Calculated properties

- RuAl$_{2}$ (Pnma): vdW-DF2 volume per atom 14.8 A^3/atom
- O (P42/mnm): vdW-DF-cx volume per atom 17.0 A^3/atom
- ScNb$_{2}$O$_{6}$ (P-1): optB88-vdW (remark: doubtful: it includes the strain energy of another functional's geometry) energy relative to the ordered P21/c structure 7.102 meV/atom
- Al3B4N6As (R3m), +1.6% biaxial strain in the (0001) plane, other dimensions held: DFT (PBEsol) DOS within ~0.4 eV of E$_{F}$ 0.059 states/eV per atom, strain energy 7.057 meV/atom, mean biaxial stress (tension positive) 7.500 GPa
- PdCo$_{2}$Sn$_{4}$ (C2/m), under biaxial strain of +1.6% in the (100) plane: DFT (r2SCAN) DOS within ~0.2 eV of E$_{F}$ 0.616 states/eV per atom, strain energy 5.968 meV/atom, mean biaxial stress (tension positive) 3.072 GPa
- AgZrPd$_{2}$ (P6$_{3}$/mmc): optPBE-vdW C$_{33}$ 203.7 GPa, C$_{44}$ 21.20 GPa, polycrystalline Poisson's ratio ν (Hill average) 0.394, longitudinal sound speed in the polycrystalline material 4.329 km s⁻¹, isotropic aggregate V$_{S}$ 1.812 km s⁻¹, θ$_{D}$ from elastic constants 231.0 K
- Li3AcSb2 (P-3m1): SevenNet-l3i5 (machine-learned potential) (remark: without LO-TO splitting) highest phonon wavenumber at q = 0 (without LO–TO splitting) 334 cm⁻¹
- ScTiMn$_{4}$ (P4/mmm): DFT (LDA) DOS within ~0.2 eV of E$_{F}$ 1.239 states/eV per atom, largest local magnetic moment (spin contribution) 0.000 μB
- Cd$_{2}$Sn$_{3}$ZnO$_{6}$ (P4mm): hybrid DFT (HSE06) calculated energy gap 1.39 eV
- ST12 germanium: hybrid DFT (HSE06) cell length a 5.928 Å, c-axis lattice parameter 7.062 Å, ρ 5.831 g/cm^3, mean NN distance 2.481 Å, shortest bond length from Ge to its first coordination sphere 2.481 Å, distance from Ge to its farthest first-shell neighbor 2.508 Å; vs measured: a = 5.93, c = 6.98 Å (γ-Ge, tetragonal, decompressed from β-Ge), density = 5880 kg/m³ (γ, tP12, metastable, decompressed from high pressure)
- Pd$_{8}$Cu (I4/mmm): MACE-MPA-0 (machine-learned potential) volume per atom 15.2 A^3/atom
- Si$_{9}$C$_{7}$ (P3m1), at p = 2 GPa: rev-vdW-DF2 volume per atom 11.4 A^3/atom
- CaCuOS (P4/nmm): PBEsol+D3(BJ) volume per atom 16.7 A^3/atom
- Ba$_{6}$AlBiSb (P-6): r2SCAN-L DOS within ~0.2 eV of E$_{F}$ 0.976 states/eV per atom
- AgPt$_{3}$Cu$_{2}$Al$_{3}$ (Pmm2): DFT (PBEsol) calculated energy gap 0.00 eV
- Ti$_{2}$GaN (P6$_{3}$/mmc), uniaxial [0001] strain of +2.25%: hybrid DFT (HSE06) DOS within ~0.2 eV of E$_{F}$ 0.298 states/eV per atom, strain energy 4.889 meV/atom, uniaxial stress σ (positive in tension) 5.833 GPa
- C$_{8}$H$_{18}$N$_{2}$Te$_{4}$ (C2/m), at p = 0.5 GPa: DFT (LDA) CBM effective mass 1.43 m_e
- Cs4K2SbP (P-6m2), +2% uniaxial strain along [0001]: hybrid DFT (HSE06) calculated smallest direct gap 0.840 eV, strain energy 0.867 meV/atom, uniaxial stress σ (positive in tension) 0.292 GPa
- Ti4Ru2NiAl9 (P4mm): HISS DOS within ~0.4 eV of E$_{F}$ 0.449 states/eV per atom
- HfTiPtS$_{6}$ (Cm): r2SCAN+rVV10 hole effective mass (harmonic mean over directions) 1.042 m_e
- InGaAs$_{2}$ (P3m1): DFT (LDA) volume per atom 24.8 A^3/atom
- Mn$_{2}$Fe$_{3}$Pt$_{3}$ (R3m), at p = 9 GPa: DFT (r2SCAN) net spin moment 0.00 μB per atom
- In2GaAlSb2As2 (Cm), +0.8% uniaxial strain along [001]: DFT (r2SCAN) cell length a 14.34 Å, b-axis length 4.318 Å, c-axis lattice parameter 7.552 Å, ρ 5.191 g/cm^3, mean NN distance 2.568 Å, shortest bond length from Al to its first coordination sphere 2.455 Å
- Pd$_{5}$Sn (C2/m): DFT (r2SCAN) mean Pd-site bond distance (CN = 12) 2.809 Å